DFT results

single oxygen vacancy co-decorated with H and F near the amorphous Al₂O₃/amorphous InGaZn₄O₇ heterointerface, 0.1 Å from interface 1 on the amorphous Al₂O₃ side
functional: HISS
remark: one site in one model; shallow levels aren't counted
stable charge state q for any E_F in the a-InGaZn₄O₇ gap: 2 e

oxygen vacancy with 2 incorporated hydrogen atoms near the interface of amorphous HfO₂ on amorphous InGaZn₄O₇, 6.7 Å from interface 1 on the amorphous InGaZn₄O₇ side
functional: r²SCAN
remark: one site in one model; shallow levels aren't counted; the passivant doesn't stay bonded at the defect; includes a wider rearrangement of the stack
stable charge state q for any E_F in the a-InGaZn₄O₇ gap: 4 e